First-principles data

| Crystal | System | Theory | Remark | Result |
|---|---|---|---|---|
| gaseous RuBr2⁺ | quartet, cation of: ruthenium dibromide | ωB97X-D3(BJ) | a ground state's spin is unsure | Ru–Br distance (center to ligand) 2.241 Å; Br–Ru–Br angle 106 ° |
| gaseous RuBr2(CO)3⁻ | doublet, anion of: dibromotricarbonylruthenium | ωB97X-D3(BJ) | - | Ru–Br distance (center to ligand) 2.546 Å; length of the shortest bond between central Ru and ligand C 1.869 Å; max. central atom-ligand distance d(Ru-C) 1.930 Å; Br–Ru–Br angle 92 °; smallest Br–Ru–C valence angle 86 °; largest bromine–ruthenium–carbon bond angle 165 ° |